With r²SCAN with HSE06's shift, we obtain for amorphous Ti₀.₄₉Ba₀.₃₆Nb₀.₁₅O₁.₇₁ (remark: a learned potential made the glass) a theoretical Tauc band gap of 4.33 eV and an index of refraction (n) for 633 nm light of 2.054.
Calculations on amorphous Al₀.₇₄Ta₀.₁₄Ti₀.₁₂O₁.₇ with r²SCAN (remark: a learned potential made the glass) yield a static relative permittivity of 11.2.
With r²SCAN with HSE06's shift, we obtain for amorphous Se₀.₅₁Ge₀.₃₂As₀.₁₇ (remark: a learned potential made the glass; this method failed a lab check: Tauc gap, between like materials) a theoretical Tauc band gap of 1.18 eV.
Calculations on amorphous Hf75Zn25 oxide with r²SCAN with HSE06's shift (remark: a learned potential made the glass) yield a theoretical Tauc band gap of 5.32 eV and an index of refraction (n) for 633 nm light of 2.069.
With r²SCAN, we obtain for amorphous Co-Ta (20 at.% Ta, balance Co) (remark: a learned potential made the glass) a ρ of 11.33 g cm⁻³, an average atomic coordination of 12.6, an avg. bond length of 2.596 Å and a ΔE_form of 0.0606 eV/atom.
With r²SCAN+D3, we obtain for amorphous Se₀.₄₄Ge₀.₂₉As₀.₂₇ (remark: a learned potential made the glass) an energy of formation per atom of -0.0646 eV/atom.
With r²SCAN with HSE06's shift, we obtain for amorphous Si61P21Na12Ba6 oxide (remark: a learned potential made the glass) a theoretical Tauc band gap of 6.89 eV and an index of refraction (n) for 633 nm light of 1.499.
With r²SCAN, we obtain for amorphous Ta₀.₄Zr₀.₃₉La₀.₂₁O₂.₁ (remark: a learned potential made the glass) a static relative permittivity of 22.5.
With r²SCAN with HSE06's shift, we obtain for amorphous silicon yttrium calcium oxynitride (Y/(Si+Y+Ca) = 0.18, Ca/(Si+Y+Ca) = 0.05, N/(N+O) = 0.43) (remark: a learned potential made the glass) a theoretical Tauc band gap of 4.73 eV and an index of refraction (n) for 633 nm light of 1.815.
Calculations on amorphous Hf₀.₈₈Mg₀.₁₂O₁.₈₈ with r²SCAN (remark: a learned potential made the glass) yield a static relative permittivity of 18.3.
With r²SCAN, we obtain for amorphous La₀.₇₅Zr₀.₁₉Al₀.₀₆O₁.₅₉ (remark: a learned potential made the glass) a static relative permittivity of 27.7.
Calculations on amorphous In₀.₉₄Mg₀.₀₆O₁.₄₇ with r²SCAN with HSE06's shift (remark: a learned potential made the glass) yield an index of refraction (n) for 633 nm light of 2.129.
With r²SCAN, we obtain for amorphous Se₀.₅₉As₀.₁₉Ga₀.₁₃In₀.₀₉ (remark: a learned potential made the glass) a static relative permittivity of 12.6.
Calculations on amorphous Hf₀.₅₇Sr₀.₄₃O₁.₅₇ with r²SCAN+rVV10 (remark: a learned potential made the glass) yield a ρ of 7.114 g cm⁻³, an elastic modulus of 96.9 GPa, a mean cation coordination number of 6.23, an avg. bond length of 2.305 Å and a ΔE_form of -3.56 eV/atom.
Calculations on amorphous Ge₀.₆₄Zr₀.₂₁Zn₀.₀₉Bi₀.₀₆O₁.₈₈ with r²SCAN (remark: a learned potential made the glass) yield a static relative permittivity of 10.9.
Calculations on amorphous Te₀.₅Ge₀.₁₉Si₀.₁₆Sn₀.₁₅ with r²SCAN+rVV10 (remark: a learned potential made the glass) yield a ρ of 5.238 g cm⁻³, an elastic modulus of 28.2 GPa, an average atomic coordination of 2.97, an avg. bond length of 2.708 Å and a ΔE_form of -0.0130 eV/atom.